Calculated properties

compound & space group & case & method & remark & result \\
\hline
gaseous Co(SiCl3)(CO) & - & name: carbonyl(trichlorosilyl)cobalt & CCSD(T)//ωB97X-D3(BJ) & not checked against measurements; spin-contaminated & adiabatic ionisation potential (AIP) for forming the rearranged cation 7.35 eV; adiabatic electron affinity 2.44 eV; negative-ion vertical detachment energy 2.68 eV \\
adsorbate-free W(110) & - & reaction NH3 → NH2* + H* (dissociative adsorption), 1.13 nm² surface cell & rev-vdW-DF2//r2SCAN+rVV10 & r2SCAN+rVV10 missed its lab check on barriers & activation barrier relative to the adsorbed state 0.87 eV; E$_{TS}$ − E(separated reactants) -0.34 eV; energy barrier of the reverse step 1.72 eV \\
bare Cu(111) & - & surface Cu atom (bonded to 9 Cu, and to O of the adsorbate; level with the adsorbate-free surface's top heavy atom; one of 5 alike) beside reacted HNO3 (split into NO2 (on Cu) and OH (on Cu)), coverage 1.14 per nm² & r2SCAN ΔSCF on r2SCAN+rVV10 geometries & other products may be lower & Cu 2p3/2 binding energy (referenced to the Fermi level, calibrated to one measured line) 932.37 eV; ΔE$_{B}$(Cu 2p3/2) relative to the substrate line -0.43 eV; Cu 2p3/2 initial-state shift vs. the substrate line -0.46 eV; final-state relaxation term in BE(Cu 2p3/2) − BE(substrate Cu 2p3/2) 0.03 eV \\
amorphous gallium-zinc oxide (2:1 Ga:Zn) & - & O atom (neighbours Ga at 1.85 Å (which has 4 O), Zn at 1.94 Å (4 O), Zn at 2.09 Å (4 O), Zn at 2.14 Å (2 O); 2.93 Å from the defect) at an O vacancy (charge 0; the missing O was bonded to 1 Ga and 2 Zn; nearest metals Zn at 1.3 Å, Ga at 1.8 Å, Zn at 2.8 Å, Ga at 3.0 Å and Zn at 3.1 Å), 1 eV line broadening, absolute energy scale set by the measured peak of ZnO & r2SCAN with a full core hole & such values missed their lab check; a learned potential made the glass; includes a lasting rearrangement of the glass & O K-edge absorption threshold (taken at a cross-section of 0.25 Mb) 531.93 eV; spectral centroid E$_{c}$ of the oxygen K-edge absorption in the range 528 to 548 eV 538.28 eV; O K-edge XANES peak energy (peak 1 of 3) 533.3 eV; O K-edge NEXAFS peak energy (2nd peak out of 3) 536.3 eV; O K-edge photoabsorption peak location (no. 3 of 3) 543.9 eV \\
the aqueous cleavage of the Si-N bond of SiH(OH)2-NHSiH3 (a cluster model of silicon nitride) by HF2⁻ with NH4⁺ & - & 3 further explicit waters, etchant at 1 mol/L, its parts already together, associative path & ωB97M-V/SMD//B3LYP-D4 & this method missed its lab check & ΔG of the reactant complex vs. separated reactants (25 °C) 11.1 kJ/mol; G(TS1) − G(separated reactants) for Si–F formation at 25 °C 37.9 kJ/mol; G(first intermediate, adduct) − G(separated reactants) at 25 °C 31.0 kJ/mol; relative Gibbs energy of TS2 (hydrogen transfer, 25 °C, separated reactants as zero) 48.5 kJ/mol; Gibbs free energy change from the separated reactants to the second intermediate, an adduct, at 25 °C -0.2 kJ/mol; free energy of the third transition state (Si-N bond breaking) with respect to the isolated reactants at 25 °C 6.6 kJ/mol \\
Ni_6 cluster on the hydroxylated ($\bar{1}$11) surface of monoclinic HfO$_{2}$ with 2.3 nm⁻² terminal OH and 2.3 nm⁻² bridging OH & - & unreacted with the surface & rev-vdW-DF2 & the same calculation in r2SCAN+rVV10 missed its lab check; the program warned about an electronic state & ΔE(upright or heaped − flat-lying) -0.95 eV \\
the reaction SiHCl3* → SiCl3* + H* on Si-terminated tetragonal MoSi2(112) precovered with 6.5 Br per nm² & - & 1.24 nm² cell & optB88-vdW//rev-vdW-DF2 & the same calculation in rev-vdW-DF2 missed its lab check on clean surfaces' barriers; the layer has a lower arrangement that the search missed; the surface itself rearranges; counts from the reactant's rearranged layer; the top may be too high, as its layer is in a higher form than the reactant's & transition-state energy relative to the gas-phase reactant 1.24 eV \\
a-InGaZnO (In:Ga:Zn = 5:1:6) & - & O atom (bonded to 2 In and 2 Zn; 2.41 Å from the defect) at interstitial H (charge -1; as H on metal; nearest metals Zn at 1.6 Å, Zn at 1.9 Å, In at 2.0 Å, Zn at 2.2 Å and In at 3.4 Å) & DFT (r2SCAN) & such values missed their lab check; a learned potential made the glass; usually not the lowest form at this charge & NQCC C_Q for ¹⁷O 2.48 MHz; quadrupolar asymmetry parameter η$_{Q}$ 0.50 \\
hafnium zirconate & Pc & La–Al defect pair ($\mathrm{La_{Zr}}$–$\mathrm{Al_{Zr}}$), polar orthorhombic, layer-by-layer Hf/Zr ordering on (001), defect charge -2 & DFT (r2SCAN) & - & atoms-in-molecules (AIM) charge of one oxygen atom 1.2 Å from the defect's center -1.43 e; atoms-in-molecules (AIM) charge of one oxygen atom 1.8 Å from the defect's center -1.45 e; atoms-in-molecules (AIM) charge of one oxygen atom 2.2 Å from the defect's center -1.44 e; atoms-in-molecules (AIM) charge of one oxygen atom 2.7 Å from the defect's center -1.33 e; atoms-in-molecules (AIM) charge of one oxygen atom 2.8 Å from the defect's center -1.31 e; Bader charge on a single O atom at 2.9 Å from the defect centre, the lower of 2 distinct values there -1.40 e \\
layered hexagonal (held flat) GaN with Be on 4.17% of the cation sites and Ti on 4.17% of the cation sites & - & stress-free, one quasi-random Ga44Be2Ti2N48 cell & r2SCAN+rVV10 & - & average Bader charge of Ga 1.70 e; average Bader charge of Be 1.74 e; average Bader charge of Ti 2.06 e; average Bader charge of N -1.72 e \\
amorphous In-Ga-Zn oxide (In:Ga:Zn = 5:1:3) & - & In atom (bonded to 5 O and 1 H; to 5 O without the defect; 2.31 Å from the defect) at an O vacancy with one H 3.7 Å away (charge +1; as H on metal; the missing O was bonded to 3 In and 1 Zn; the metals nearest to the vacant site are Zn at 1.6 Å, In at 2.1 Å, In at 2.6 Å, Zn at 3.0 Å and In at 3.0 Å) & DFT (r2SCAN) & such values missed their lab check, which had only other elements; a learned potential made the glass & quadrupole coupling constant C_Q of ¹¹⁵In 309 MHz; quadrupolar asymmetry parameter η$_{Q}$ 0.34 \\
surface step Si$_{2}$H$_{6}$* + Cl* → SiH$_{3}$SiH$_{2}$* + HCl* on an Ru(0001) slab carrying 5.9 preadsorbed Cl atoms per nm² & - & surface cell area 1.02 nm² & RPBE//rev-vdW-DF2 & an adsorbate has partly split; it may split as it lands; the barrier may be too high, as the path starts above the reactants' lowest state; a lower path, on which other bonds change too, may exist; the barrier may be too low, as DFT didn't follow the whole path & E$_{a}$ relative to separately adsorbed reactants 1.90 eV \\
β-Si$_{3}$N$_{4}$(0001) with surface densities of 6.0 NH$_{2}$/nm² and 6.0 NH/nm² & - & etch step (*N)2(*NH)SiF + HF(g) → (*N)(*NH)SiF2 + *NH (HF breaking the Si-N back bond (to *N)), 1.50 nm² surface cell & RPBE//r2SCAN+rVV10 & r2SCAN+rVV10 missed its lab check on barriers & activation barrier relative to the adsorbed state 1.44 eV; E$_{TS}$ − E$_{separated}$ reactants 1.05 eV; E$_{b}$,rev 0.16 eV \\
tetragonal strontium titanium trioxide & I4/mcm & Mn-on-Ti substitution, charge -2, spin 5/2, about Ci symmetry, nucleus: Ti with 6 O at 1.81 to 2.03 Å, 3.88 Å from the atom with the most spin, mean of 4 alike & DD-PBE0 on HSE06 geometries & hardly checked against measurements for such a metal; some of the distortion may be the host's own & isotropic HFCC of titanium-47 -0.16 MHz; ⁴⁷Ti anisotropic hyperfine coupling b (A∥ = a + 2b) -0.17 MHz \\
niobium(III) nitride & P$\bar{6}$m2 & fluorine trapped by the nitrogen vacancy, F adjacent to 6 Nb and 8 N & DFT (r2SCAN) & rough, from a coarse k-mesh & defect relaxation volume 3.1 Å^3 \\
(111) surface of CdF$_{2}$ & - & reaction Cd* + 2 F* + 2 SiI4(g) → Cd vacancy + CdI2(g) + 2 SiFI3(g) at a top Cd atom (originally bonded to 7 F), 1.50 nm² surface cell & r2SCAN+rVV10 & this method missed its lab check on which materials etch & overall reaction energy per atom removed 1.13 eV \\
amorphous indium-gallium oxide (1:5 In:Ga) & - & Ga atom (bonded to 4 O; 3.41 Å from the defect) at an O vacancy with two H 3.9 and 4.1 Å away (charge 0; as two H on metals; the missing O was bonded to 3 Ga; the metals nearest to the vacant site are Ga at 2.1 Å, Ga at 2.1 Å, Ga at 2.8 Å, Ga at 2.9 Å and Ga at 2.9 Å) & DFT (r2SCAN) & such values missed their lab check; a learned potential made the glass; includes a lasting rearrangement of the glass & ⁷¹Ga quadrupolar coupling constant C_Q -23.4 MHz; quadrupolar asymmetry parameter η$_{Q}$ 0.40 \\
indium gallium zinc oxide & P2/m & vacancy–Al defect pair ($\mathrm{V_{Ga}}$–$\mathrm{Al_{Ga}}$), ordered-cation model, N↑ − N↓ equivalent to 0 μB at q = -1 and 1 μB at q = -2, q = -1 not in its lowest-energy configuration but a metastable one & hybrid DFT (HSE06) & one charge is never the lowest (negative U); a lower electronic state was found; such values missed their lab check & Franck–Condon energy E$_{FC}$ in final charge state -1, from the ground-state geometry of initial charge state -2 0.49 eV; Huang–Rhys S of the final charge state -1 after a vertical transition at the geometry of charge state -2 12; effective phonon frequency ħΩ for charge state -1 in the -1/-2 configuration coordinate diagram 27 meV; Franck–Condon energy E$_{FC}$ in final charge state -2, from the ground-state geometry of initial charge state -1 0.54 eV; Huang–Rhys S of the final charge state -2 after a vertical transition at the geometry of charge state -1 13; effective phonon frequency ħΩ for charge state -2 in the -1/-2 configuration coordinate diagram 29 meV \\
amorphous gallium-zinc oxide (5:1 Ga:Zn) & - & O atom (bonded to 3 Ga; 2.51 Å from the defect) at an O vacancy (charge +2; the missing O was bonded to 3 Ga; nearest metals Ga at 2.2 Å, Ga at 2.3 Å, Ga at 2.4 Å, Ga at 2.9 Å and Ga at 3.3 Å) & DFT (r2SCAN) & such values missed their lab check; a learned potential made the glass & NQCC C_Q for ¹⁷O 6.37 MHz; quadrupolar asymmetry parameter η$_{Q}$ 0.44 \\
Ruddlesden-Popper phase Sr$_{5}$Ti$_{4}$O$_{13}$ & - & (001) film clamped to the lattice of LaNiO3, space group Ccce & DFT (PBEsol) & not checked against measurements & energy cost of straining the stress-free cell 283.0 meV per formula unit; mean in-plane stress (positive for tension) -7.2 GPa; biaxial strain (positive = tensile) -2.32 % \\
Al$_{2}$O$_{3}$(0001) (α phase, clean surface) & - & C atom (bonded to 3 H and C; C-C 1.54 Å) of intact adsorbed Ta(NtBu)(NEt2)3, coverage = 0.73/nm2 & HSE06 ΔSCF on r2SCAN+rVV10 geometries & not checked against measurements; partly dissociated, with a bond stretched by over 18% & core-level C 1s binding-energy shift (relative to C bonded to 3 H and C in gaseous Ta(NtBu)(NEt2)3, 1.53 Å from its heavy neighbour) 0.77 eV \\
rhodium aluminide & Pm$\bar{3}$m & Br interstitial, at 1 bar Br$_{2}$, assuming no compound formation & DFT (r2SCAN) & not checked against measurements; the small cell strains the interstitial, raising its energy & log10 of the equilibrium concentration of dissolved Br in atoms per host atom at 100 °C -132.7; log10 of the equilibrium concentration of dissolved Br in atoms per host atom at 400 °C -75.5; log10 of the equilibrium concentration of dissolved Br in atoms per host atom at 800 °C -48.9 \\
HfS2 (P-3m1) with Nb on 11.1% of the Hf sites (1.7×10²¹ cm⁻³) & - & bulk layered crystal, periodic array of neutral dopants, at the undoped r2SCAN+rVV10 lattice, no spin-orbit coupling & r2SCAN on r2SCAN+rVV10 geometries & not checked against measurements & calculated band gap E$_{g}$ of the undoped host 1.388 eV \\
argutite (germanium(IV) oxide) & - & H–Al defect pair ($\mathrm{H_{i}}$–$\mathrm{Al_{Ge}}$), charge 0, C1 symmetry, local vibrational mode: the 2nd highest of 4, a bend or wag of H across its bond to O & PBEsol at r2SCAN's lattice & - & harmonic vibrational frequency 1236 cm^-1 \\